r2SCAN predicts that Na<sub>6</sub>WN<sub>4</sub> (sodium tungsten nitride) (P6<sub>3</sub>mc, #186) has a n(W 5d) per atom summed over filled states of 3.7, an occupied W 5d band centre relative to the VBM of -3.06 eV, a n(N 2p) per atom summed over filled states of 4.4 and an occupied N 2p band centre relative to the VBM of -1.53 eV.

r2SCAN gives Ni<sub>6</sub>Sn<sub>2</sub>Si (nickel tin silicide) (P-62m, #189) a n(Si 3p) per atom summed over filled states of 3.1 and a centroid of the occupied Si 3p PDOS (E<sub>F</sub> = 0) of -4.84 eV.

r2SCAN+rVV10 gives LaInBr<sub>4</sub> (lanthanum indium bromide) (R-3m, #166) a n(La 5d) per atom summed over filled states of 1.6, a n(La 4f) per atom summed over filled states of 0.2, an occupied La 4f band centre relative to the VBM of -1.89 eV, a n(In 5s) per atom summed over filled states of 2.0, an occupied In 5s band centre relative to the VBM of -1.98 eV and a n(In 5p) per atom summed over filled states of 0.8.

r2SCAN gives Hf3Nb3Sn2 (R32) a n(Hf 5d) per atom summed over filled states of 3.0, a centroid of the occupied Hf 5d PDOS (E<sub>F</sub> = 0) of -1.83 eV, a n(Nb 4d) per atom summed over filled states of 4.4, a centroid of the occupied Nb 4d PDOS (E<sub>F</sub> = 0) of -1.64 eV, a n(Sn 5s) per atom summed over filled states of 1.2 and a centroid of the occupied Sn 5s PDOS (E<sub>F</sub> = 0) of -8.38 eV.

r2SCAN predicts that Ca2PdCu3P4 (P-4m2) has a n(Pd 4d) per atom summed over filled states of 9.3, a centroid of the occupied Pd 4d PDOS (E<sub>F</sub> = 0) of -3.63 eV, a n(Cu 3d) per atom summed over filled states of 9.7, a centroid of the occupied Cu 3d PDOS (E<sub>F</sub> = 0) of -3.72 eV, a n(P 3p) per atom summed over filled states of 4.1 and a centroid of the occupied P 3p PDOS (E<sub>F</sub> = 0) of -3.96 eV.

r2SCAN+rVV10 predicts that K<sub>4</sub>HgSb<sub>2</sub> (potassium mercury antimonide) (R-3m, #166) has a n(Sb 5p) per atom summed over filled states of 4.6 and an occupied Sb 5p band centre relative to the VBM of -0.76 eV.

r2SCAN+rVV10 gives C<sub>8</sub>H<sub>16</sub>CuN<sub>2</sub>O<sub>5</sub> (Pmmn, #59) a n(C 2p) per atom summed over filled states of 2.7, an occupied C 2p band centre relative to the VBM of -5.88 eV, a n(O 2p) per atom summed over filled states of 4.8 and an occupied O 2p band centre relative to the VBM of -4.03 eV.

r2SCAN gives CaAg2Sn (Fm-3m) a n(Ag 4d) per atom summed over filled states of 9.9, a centroid of the occupied Ag 4d PDOS (E<sub>F</sub> = 0) of -5.21 eV, a n(Sn 5s) per atom summed over filled states of 1.6, a centroid of the occupied Sn 5s PDOS (E<sub>F</sub> = 0) of -7.55 eV, a n(Sn 5p) per atom summed over filled states of 3.8 and a centroid of the occupied Sn 5p PDOS (E<sub>F</sub> = 0) of -2.58 eV.

r2SCAN predicts that Sr3InGa (C2/m) has a n(In 5s) per atom summed over filled states of 1.6, a centroid of the occupied In 5s PDOS (E<sub>F</sub> = 0) of -5.11 eV, a n(In 5p) per atom summed over filled states of 3.1, a centroid of the occupied In 5p PDOS (E<sub>F</sub> = 0) of -1.02 eV, a n(Ga 4s) per atom summed over filled states of 1.5 and a centroid of the occupied Ga 4s PDOS (E<sub>F</sub> = 0) of -5.73 eV.

r2SCAN gives Ca<sub>2</sub>MnPd<sub>4</sub>Ge<sub>3</sub> (calcium manganese palladium germanide) (P-4m2, #115) a n(Mn 3d) per atom summed over filled states of 5.5, a centroid of the occupied Mn 3d PDOS (E<sub>F</sub> = 0) of -3.43 eV, a n(Pd 4d) per atom summed over filled states of 9.3, a centroid of the occupied Pd 4d PDOS (E<sub>F</sub> = 0) of -3.68 eV, a n(Ge 4s) per atom summed over filled states of 1.5 and a centroid of the occupied Ge 4s PDOS (E<sub>F</sub> = 0) of -8.93 eV.

r2SCAN+rVV10 gives C<sub>8</sub>H<sub>10</sub>F<sub>2</sub>N<sub>6</sub>O<sub>3</sub> (P-1, #2) a n(N 2p) per atom summed over filled states of 3.8, an occupied N 2p band centre relative to the VBM of -5.37 eV, a n(F 2p) per atom summed over filled states of 5.2 and an occupied F 2p band centre relative to the VBM of -6.30 eV.

r2SCAN predicts that Mg<sub>6</sub>Au<sub>5</sub>As (magnesium gold arsenide) (Immm, #71) has a n(Au 5d) per atom summed over filled states of 9.8, a centroid of the occupied Au 5d PDOS (E<sub>F</sub> = 0) of -5.09 eV, a n(As 4s) per atom summed over filled states of 1.9, a centroid of the occupied As 4s PDOS (E<sub>F</sub> = 0) of -11.23 eV, a n(As 4p) per atom summed over filled states of 4.6 and a centroid of the occupied As 4p PDOS (E<sub>F</sub> = 0) of -3.46 eV.

r2SCAN gives LaHgGe (lanthanum mercury germanide) (C2/m, #12) a n(La 5d) per atom summed over filled states of 2.3, a centroid of the occupied La 5d PDOS (E<sub>F</sub> = 0) of -2.26 eV, a n(La 4f) per atom summed over filled states of 0.2, a centroid of the occupied La 4f PDOS (E<sub>F</sub> = 0) of -1.89 eV, a n(Hg 5d) per atom summed over filled states of 9.9 and a centroid of the occupied Hg 5d PDOS (E<sub>F</sub> = 0) of -7.59 eV.

r2SCAN gives BaGe<sub>7</sub>P<sub>12</sub> (R-3, #148) a n(P 3p) per atom summed over filled states of 3.6 and an occupied P 3p band centre relative to the VBM of -3.47 eV.

r2SCAN gives intermetallic MoPd<sub>8</sub>Pt<sub>2</sub> (P-1, #2) a n(Mo 4d) per atom summed over filled states of 4.9, a centroid of the occupied Mo 4d PDOS (E<sub>F</sub> = 0) of -3.24 eV, a n(Pd 4d) per atom summed over filled states of 9.2, a centroid of the occupied Pd 4d PDOS (E<sub>F</sub> = 0) of -2.90 eV, a n(Pt 5d) per atom summed over filled states of 9.0 and a centroid of the occupied Pt 5d PDOS (E<sub>F</sub> = 0) of -3.17 eV.

r2SCAN predicts that BaAuZn2 (Cmcm) has a n(Ba 5p) per atom summed over filled states of 6.0, a centroid of the occupied Ba 5p PDOS (E<sub>F</sub> = 0) of -14.15 eV, a n(Au 5d) per atom summed over filled states of 9.8, a centroid of the occupied Au 5d PDOS (E<sub>F</sub> = 0) of -5.04 eV, a n(Zn 3d) per atom summed over filled states of 10 and a centroid of the occupied Zn 3d PDOS (E<sub>F</sub> = 0) of -7.42 eV.